DFT results

Within r2SCAN, AlIrO4 in I41md is found to have an Ir-site μ_spin magnitude (incl. SOC) of 0.17 μ_B.
Within r2SCAN, Na2In2IrO6 in C2/m is found to have an Ir-site μ_spin magnitude (incl. SOC) of 0.14 μ_B and a total spin moment M_spin with spin–orbit coupling (SOC) of 0.28 μB per formula unit.
CrO₆Sr₂U in No. 14 was studied in r2SCAN+U, where its Cr-site μ_spin magnitude (incl. SOC) equals 2.44 μ_B and its U-site μ_spin magnitude (incl. SOC) equals 0.81 μ_B.
Within r2SCAN+rVV10, Cl₆IrMg in No. 5 is found to have an Ir-site μ_spin magnitude (incl. SOC) of 0.11 μ_B and a total spin moment M_spin with spin–orbit coupling (SOC) of 0.22 μB per formula unit.
Within r2SCAN+rVV10, Br₂F₄IrTl₂ in No. 12 is found to have an Ir-site μ_spin magnitude (incl. SOC) of 0.34 μ_B and a total spin moment M_spin with spin–orbit coupling (SOC) of 0.66 μB per formula unit.
Within r2SCAN, Na4PtO4 in C2/m is found to have a Pt-site μ_spin magnitude (incl. SOC) of 0.59 μ_B.
Within r2SCAN, IrO₆Sr₂Zr in No. 225 is found to have an Ir-site μ_spin magnitude (incl. SOC) of 0.24 μ_B and a total spin moment M_spin with spin–orbit coupling (SOC) of 0.52 μB per formula unit.
Within r2SCAN, FeMnOTe in No. 11 is found to have a Mn-site μ_spin magnitude (incl. SOC) of 3.82 μ_B, a Fe-site μ_spin magnitude (incl. SOC) of 2.89 μ_B and a total spin moment M_spin with spin–orbit coupling (SOC) of 1.19 μB per formula unit.